Calculated properties

Crystal; Case; Theory; Remark; Result
exchange reaction SiH₂(OCH₃)₂(g) + BH₃(g) → SiH₃OCH₃(g) + BH₂OCH₃(g); -; ωB97M-V//ωB97X-D3(BJ); not checked against measurements; ΔH‡ (298 K, singlet path, vs. separated reactants) -14.0 kJ mol⁻¹
the gas-phase protolysis SiCl2I2 + HI → SiClI3 + HCl; -; CCSD(T)//ωB97X-D3(BJ); "the same calculation in ωB97M-V missed its lab check on activation energies; its basis overbinds saddles with such heavy atoms, so the barrier is probably too low"; ΔH‡ (298 K, singlet path, vs. separated reactants) 174.6 kJ mol⁻¹
protolytic elimination of HCl from ZrCl₄ + HBr to form ZrBrCl₃ in the gas phase; -; PBE0-D3(BJ)//ωB97X-D3(BJ); the same calculation in ωB97M-V missed its lab check on activation energies; ΔH‡ (298 K, singlet path, vs. separated reactants) 10.3 kJ mol⁻¹
protolytic elimination of HCl from MoO₂Cl₂ + CH₃SH to form MoO₂(CH₃S)Cl in the gas phase; -; CCSD(T)//ωB97X-D3(BJ); "the same calculation in ωB97M-V missed its lab check on activation energies; its basis overbinds saddles with such heavy atoms, so the barrier is probably too low"; ΔH‡ (298 K, singlet path, vs. separated reactants) 52.3 kJ mol⁻¹
gas-phase ligand exchange RhCl3 + Si(CH3)3(N(CH3)2) → Rh(N(CH3)2)Cl2 + SiCl(CH3)3; -; PBE0-D3(BJ)//ωB97X-D3(BJ); "not checked against measurements; a ground state's spin is unsure"; activation enthalpy at 298 K relative to the separated reactants on the triplet surface -56.5 kJ mol⁻¹
reaction InCl₃(g) + Si₂Cl₆(g) → In(SiCl₃)Cl₂(g) + SiCl₄(g); -; PBE0-D3(BJ)//ωB97X-D3(BJ); not checked against measurements; ΔH‡ (298 K, singlet path, vs. separated reactants) 127.1 kJ mol⁻¹
the gas-phase protolysis Nb(OH)2Cl3 + H2O → Nb(OH)3Cl2 + HCl; -; PBE0-D3(BJ)//ωB97X-D3(BJ); "the same calculation in ωB97M-V missed its lab check on activation energies; the saddle lies below the separated products"; ΔH‡ (298 K, singlet path, vs. separated reactants) 3.2 kJ mol⁻¹
exchange reaction Ga(CH₃)₃(g) + SiF₄(g) → Ga(CH₃)₂F(g) + SiF₃CH₃(g); -; r2SCAN-D4//ωB97X-D3(BJ); not checked against measurements; ΔH‡ (298 K, singlet path, vs. separated reactants) 60.9 kJ mol⁻¹
protolytic elimination of HCl from MoCl₂I₂ + HI to form MoClI₃ in the gas phase; -; CCSD(T)//ωB97X-D3(BJ); "the same calculation in ωB97M-V missed its lab check on activation energies; part of the path wasn't followed, so the barrier may be higher; its basis overbinds saddles with such heavy atoms, so the barrier is probably too low"; activation enthalpy at 298 K relative to the separated reactants on the triplet surface 32.2 kJ mol⁻¹
the gas-phase ligand exchange WH3Cl2 + SiH4 → WH4Cl + SiH3Cl; -; ωB97M-V//ωB97X-D3(BJ); "not checked against measurements; strong spin-orbit coupling is left out"; Δ‡H at 298 K (doublet PES, referenced to separated reactants) 66.5 kJ mol⁻¹
the gas-phase insertion SiCl(CH3)3 + SiHCl → CH3SiHClSiCl(CH3)CH3; -; ωB97M-V//ωB97X-D3(BJ); this method missed its lab check on activation energies; ΔH‡ (298 K, singlet path, vs. separated reactants) 68.0 kJ mol⁻¹
Sc(N(CH₃)₂)3(g) + N₂H₄(g) → Sc(N(CH₃)₂)2(NH₂NH)(g) + HN(CH₃)₂(g); -; r2SCAN-D4//ωB97X-D3(BJ); "the same calculation in ωB97M-V missed its lab check on activation energies; the saddle lies below the separated products"; ΔH‡ (298 K, singlet path, vs. separated reactants) -87.1 kJ mol⁻¹
gas-phase reaction Ru(C2H5)Cp(CO)2 + SiCl(OSiH3)3 → Ru(C2H5)Cl(CO)2 + Si(OSiH3)3(cyclo[CHCHCHCHCH]); "second reactant: a molecular model of a chloride; surface modeled: silica"; PW6B95-D3(BJ)//ωB97X-D3(BJ); not checked against measurements; ΔH‡ (298 K, singlet path, vs. separated reactants) 185.8 kJ mol⁻¹
protolytic elimination of HCl from Ta(OH)₃Cl₂ + H₂O to form Ta(OH)₄Cl in the gas phase; -; PBE0-D3(BJ)//ωB97X-D3(BJ); "the same calculation in ωB97M-V missed its lab check on activation energies; the saddle lies below the separated products"; ΔH‡ (298 K, singlet path, vs. separated reactants) 2.3 kJ mol⁻¹
gas-phase reaction HfCp2Cl2 + cyclo[OSiH2OSiH2] → Hf(OSiH2OSiH2(cyclo[CHCHCHCHCH]))CpCl2; "second reactant: a molecular model of a siloxane ring of two Si; surface modeled: silica"; ωB97M-V//ωB97X-D3(BJ); not checked against measurements; ΔH‡ (298 K, singlet path, vs. separated reactants) 58.1 kJ mol⁻¹
vapor-phase SiHCl insertion into a bond of SiHCl₃ producing SiHCl₂SiHCl₂; -; ωB97M-V//ωB97X-D3(BJ); this method missed its lab check on activation energies; ΔH‡ (298 K, singlet path, vs. separated reactants) 10.1 kJ mol⁻¹
protolytic elimination of CH₄ from AlH(CH₃)₂ + HBr to form AlH(CH₃)Br in the gas phase; -; PW6B95-D3(BJ)//ωB97X-D3(BJ); the same calculation in ωB97M-V missed its lab check on activation energies; ΔH‡ (298 K, singlet path, vs. separated reactants) -6.0 kJ mol⁻¹
the gas-phase abstraction RuCl2(CO)3 + CH3 → RuCl(CO)3 + CH3Cl; -; r2SCAN-D4//ωB97X-D3(BJ) (ωB97X-V for some structures); the same calculation in ωB97M-V missed its lab check on activation energies; Δ‡H at 298 K (doublet PES, referenced to separated reactants) 18.3 kJ mol⁻¹
the gas-phase insertion NiCl2 + SiCl2 → Ni(SiCl3)Cl; -; r2SCAN-D4//ωB97X-D3(BJ); "the same calculation in ωB97M-V missed its lab check on activation energies; spin-contaminated"; ΔH‡ (298 K, singlet path, vs. separated reactants) -40.3 kJ mol⁻¹
protolytic elimination of HF from RhCl₃F₃ + HCl to form RhCl₄F₂ in the gas phase; -; r2SCAN-D4//ωB97X-D3(BJ); "the same calculation in ωB97M-V missed its lab check on activation energies; a ground state's spin is unsure; a species has a lower, rearranged form"; Δ‡H at 298 K (quartet path, vs. separated reactants) 23.0 kJ mol⁻¹
reaction SiBr₄(g) + SiH₂Cl₂(g) → SiHCl₂SiBr₃(g) + HBr(g); -; r2SCAN-D4//ωB97X-D3(BJ); not checked against measurements; ΔH‡ (298 K, singlet path, vs. separated reactants) 236.6 kJ mol⁻¹
gas-phase protolysis Si(CH₃)₂(N(CH₃)₂)(NH₂) + NH₃ → Si(CH₃)(N(CH₃)₂)(NH₂)₂ + CH₄; -; PW6B95-D3(BJ)//ωB97X-D3(BJ); the same calculation in ωB97M-V missed its lab check on activation energies; ΔH‡ (298 K, singlet path, vs. separated reactants) 192.7 kJ mol⁻¹
reaction MoBr₄(g) + SiH₂Cl₂(g) → Mo(SiHCl₂)Br₃(g) + HBr(g); -; PW6B95-D3(BJ)//ωB97X-D3(BJ) (ωB97X-V for some structures); not checked against measurements; activation enthalpy at 298 K relative to the separated reactants on the triplet surface 122.4 kJ mol⁻¹
exchange reaction RhCl₃(g) + SiH₂Cl₂(g) → RhHCl₂(g) + SiHCl₃(g); -; ωB97M-V//ωB97X-D3(BJ); "not checked against measurements; a ground state's spin is unsure"; ΔH‡ (298 K, singlet path, vs. separated reactants) -71.3 kJ mol⁻¹
exchange reaction SiF₄(g) + SiCl₄(g) → SiClF₃(g) + SiCl₃F(g); -; CCSD(T)//ωB97X-D3(BJ); not checked against measurements; ΔH‡ (298 K, singlet path, vs. separated reactants) 188.3 kJ mol⁻¹
exchange reaction HfHI₃(g) + SiH₄(g) → HfH₂I₂(g) + SiH₃I(g); -; CCSD(T)//ωB97X-D3(BJ); "not checked against measurements; the saddle lies below the separated products; its basis overbinds saddles with such heavy atoms, so the barrier is probably too low"; ΔH‡ (298 K, singlet path, vs. separated reactants) 86.2 kJ mol⁻¹
oxidative addition of CH₃OH to Rh(hfac)(CO)₂ in the gas phase, giving RhH(CH₃O)(hfac)(CO)₂; hfac: hexafluoroacetylacetonate; r2SCAN-D4//ωB97X-D3(BJ); the same calculation in ωB97M-V missed its lab check on activation energies; ΔH‡ (298 K, singlet path, vs. separated reactants) 141.4 kJ mol⁻¹
protolytic elimination of HCl from Ta(CH₃)₃Cl₂ + HCOOH to form Ta(HCOO)(CH₃)₃Cl in the gas phase; -; PW6B95-D3(BJ)//ωB97X-D3(BJ); "the same calculation in ωB97M-V missed its lab check on activation energies; the saddle lies below the separated products"; ΔH‡ (298 K, singlet path, vs. separated reactants) 2.1 kJ mol⁻¹
protolysis reaction IrCl₃(g) + (CH₃)₃CNH₂(g) → Ir((CH₃)₃CNH)Cl₂(g) + HCl(g); -; PW6B95-D3(BJ)//ωB97X-D3(BJ); "the same calculation in ωB97M-V missed its lab check on activation energies; strong spin-orbit coupling is left out"; activation enthalpy at 298 K relative to the separated reactants on the triplet surface -12.1 kJ mol⁻¹
gas-phase ligand exchange MoCp2Cl2 + Si2H6 → MoHCp2Cl + SiH3SiH2Cl; -; ωB97M-V//ωB97X-D3(BJ); not checked against measurements; ΔH‡ (298 K, singlet path, vs. separated reactants) 123.8 kJ mol⁻¹
gas-phase protolysis Pt(MeCp)(CH3)(NH2)2 + NH3 → Pt(MeCp)(NH2)3 + CH4; -; PW6B95-D3(BJ)//ωB97X-D3(BJ); the same calculation in ωB97M-V missed its lab check on activation energies; ΔH‡ (298 K, singlet path, vs. separated reactants) 200.1 kJ mol⁻¹
the gas-phase oxidative addition Ru(Me-amd)2(CO) + SiH2Cl2 → Ru(Me-amd)2(SiH2Cl)Cl(CO); Me-amd: N,N'-dimethylacetamidinate; PBE0-D3(BJ)//ωB97X-D3(BJ); the same calculation in ωB97M-V missed its lab check on activation energies; ΔH‡ (298 K, singlet path, vs. separated reactants) -14.2 kJ mol⁻¹